| Formula | Space group | Method | Mean atomic volume [Å³/atom] |
|---|---|---|---|
| ScYH6O6 | P-6 | LAK | 8 |